r²SCAN ΔSCF predicts that an O atom (neighbours Zn at 1.88 Å (which has 4 O), In at 2.15 Å (5 O), In at 2.21 Å (6 O), In at 2.49 Å (6 O)) in amorphous InGaZnO4 (cooled at 270 K/ps) (defect-free, quenched sample 4) (remark: not checked against measurements; a learned potential made the glass) has a XPS chemical shift ΔE_b of the O 1s level relative to its mean in the defect-free film of -0.41 eV.